Calculated properties

compound, case, functional, remark, result
"In-Ga-Zn oxide (amorphous, 2:1:2 metal atomic ratio)", "Ga atom (neighbours O at 1.86, 1.89 and 1.90 Å; H at 1.53 Å; nearest metal In at 2.96 Å; 1.53 Å from the defect) at an O vacancy holding two H (charge 0; as two H on metals; the missing O was bonded to 3 In and 1 Ga; nearest metals Ga at 1.9 Å, In at 2.3 Å, In at 2.6 Å, In at 2.6 Å and Ga at 3.3 Å)", HSE06 ΔSCF on r²SCAN geometries, not checked against measurements; a learned potential made the glass, Ga 2p core-level shift (CLS) from the mean Ga binding energy in the pristine film 0.19 eV
α-cristobalite SiO2(101) with a surface Si-H density of 4.9 nm⁻², "reaction SiMe3(NMe2) → SiMe3* + NMe2* (opening one of the surface's Si-O bonds; SiMe3(NMe2) = (dimethylamino)trimethylsilane), supercell area of 1.63 nm²", r²SCAN+rVV10, -, Bader charge of the reacting O atom at the transition state -1.66 e; Bader charge of the reacting N atom at the transition state -1.52 e
polar orthorhombic (Pca21) Hf0.5Zr0.5O2 with Ce on 12.5% of the cation sites, "stress-free, one quasi-random Hf14Zr14Ce4O64 cell, uniform polarization reversal with the polar and spacer layers swapping roles", r2SCAN, the same calculation in r2SCAN+rVV10 missed its lab check; another path to the same state is lower; real films switch at far lower fields, "forward intrinsic coercive field (maximum-slope estimate from the switching path) 11.3 MV/cm; intrinsic coercive field from the maximum slope of the switching path, backward 10.6 MV/cm"
"Nb/N co-substituted polar orthorhombic HfO2, Nb at 6.25% of the cation sublattice and N at 3.12% of the anion sublattice", "zero external stress, single Hf30Nb2O62N2 SQS cell, concerted ferroelectric switching via tetragonal geometry", r²SCAN+rVV10, the tetragonal structure is distorted, transition-state cell volume normalized per cation site 33.29 Å^3; calculated band-gap energy (at the transition state) 3.8 eV
the gas-phase dissociation BiBr3 → BiBr2 + Br, -, PBE0-D3(BJ)//ωB97X-D3(BJ), not checked against measurements, BDE(0 K) 2.59 eV
β-Si3N4(0001) with 6.0 NH2 and 6.0 NH per nm², "band of the antisymmetric Si-H stretch of SiH2 bonded to I and N (one mode per cell) at the reacting site after the step N-H* + SiH2I2 → N-SiH2I* + HI, 1.5 nm² cell", r²SCAN+rVV10, not checked against measurements; the product may have lower forms, surface-normal component of the infrared intensity per cell 0.2 km/mol
OH-terminated amorphous Al2O3 (7.2 OH nm⁻²), "reaction C3H9OSi* + H2 → C3H10OSi + H* at a full inhibitor layer of (dimethylamino)trimethylsilane (bound by SiMe3(NMe2) + H* → SiC3H9* + C2H7N; 2.7 per nm²), 1.11 nm² surface unit cell, gas-phase pressure of 10 Pa", transition-state theory on HSE06-D3(BJ)//r²SCAN+rVV10, r2SCAN+rVV10 missed its lab check on layers' densities and losses; one patch of a glass that a learned potential made; the slab has a lower form, "Arrhenius activation energy of the surface reaction starting from the adsorbed state at 250 °C 1.98 eV; log10 of the surface reaction rate constant relative to the adsorbed state, k in s⁻¹, T = 250 °C -8.8; log10(k_rev/s⁻¹) at 250 °C 10.4; log10 of the probability of reaction per gas-surface collision at 250 °C -21.0"
porous OSG (SiCOH) with CH3/Si = 2/3 (Si27C18O45H54 cell), "reaction Si-CH3 + H2 → Si-H + CH4 of one molecule with one Si-CH3 bond, for one 1.84 Å Si–C bond selected for low transition-state energy, attacked Si coordinated by 3 O and 1 C, leaving C by 3 H and 1 Si, at 110°, 111° and 111° to the breaking bond", r²SCAN+rVV10, "barely checked against measurements; the glass is a bond-switching model; other bonds change too; probably about 0.2 eV too low, to judge by coupled cluster on molecules", transition-state energy relative to the gas-phase molecule and pristine glass 2.90 eV; activation energy relative to the molecule's lowest-energy state next to the bond 2.95 eV
bond scission of adsorbed CH3CH2CHC that gives CH2CH2CHC* and H* on rhodium (211), -, harmonic transition-state theory on optB88-vdW//rev-vdW-DF2, the same calculation in rev-vdW-DF2 missed its lab check on barriers, "log10 of the forward rate constant in s⁻¹ at 200 °C 6.5; log10 of the forward rate constant in s⁻¹ at 300 °C 7.5; log10 of the forward rate constant in s⁻¹ at 400 °C 8.2; log10 of the reverse rate coefficient in s⁻¹ per surface site at 300 °C, for unit coverages of the reacting species 7.0"
Ca-Ti co-doped wurtzite GaN with 16.7% Ca and 16.7% Ti on the cation sites, "cell and ions relaxed to zero stress, single Ga32Ca8Ti8N48 SQS cell", PBEsol, not checked against measurements, lattice parameter a 3.300 Å; c-axis lattice parameter 5.246 Å
O vacancy near the amorphous HfO2/amorphous Al2O3 interface, "layer: amorphous Al2O3, distance from interface 2: 4.2 Å, bonded atoms: 3 Al", r2SCAN, one site in one model; a metastable level in HSE06; a nearby site is lower; a lower state of another sort isn't counted; a lower structure may be missing; the same calculation in HSE06 missed its lab check, "ε(+2/+1) − E_VBM, a-HfO2 3.35 eV"
"Al-doped, O-deficient anatase TiO2 (4 Al_Ti + 2 V_O in 12 f.u.)", "1 SQS cell, stress = 0", HSE06 on r²SCAN+rVV10 geometries, the same calculation in r2SCAN+rVV10 missed its lab check; these methods wrongly put other TiO2 phases below rutile, E − E_rutile -158.8 meV per formula unit
ion-pair production in the gas phase (e + N2H → N2⁺ + H⁻ + e), parent molecule: diazenyl radical, CCSD(T)//ωB97X-D3(BJ), not checked against measurements; the neutral has a lower form, thermochemical onset at 0 K 14.43 eV
gas-phase reaction ZnCl2(C2H4) → ZnCl2 + C2H4, -, a collision-limit estimate on PBE0-D3(BJ), not checked against measurements; a ligand is only loosely held, upper bound on log10(k∞/s⁻¹) at 200 °C 12.3; upper bound on log10(k∞/s⁻¹) at 300 °C 13.0
TiN(100) (clean surface), "reaction Ru(tmm)(CO)3 → Ru(tmm)(CO)2* + CO* (Ru(tmm)(CO)3 = tricarbonyl(trimethylenemethane)ruthenium) at a full inhibitor layer of ethanol (bound by EtOH → C2H5O* + ½ H2; 6.7 per nm²), less one molecule per cell,, supercell area of 1.78 nm²", optB88-vdW//r²SCAN+rVV10, not checked against measurements, "energy of the transition state with respect to the separated reactants 1.05 eV; energy barrier with respect to the adsorbed state 1.80 eV; ΔE_TS = E_TS(with inhibitor) − E_TS(without inhibitor), best site on each surface 1.62 eV; adsorbed-product state energy with respect to the isolated reactants 0.87 eV"
Na-Ga co-doped wurtzite ZnO with 16.7% Na and 16.7% Ga on the cation sites, "cell and ions relaxed to zero stress, single Zn32Na8Ga8O48 SQS cell", HSE06, not checked against measurements, lattice parameter a 3.298 Å; c-axis lattice parameter 5.259 Å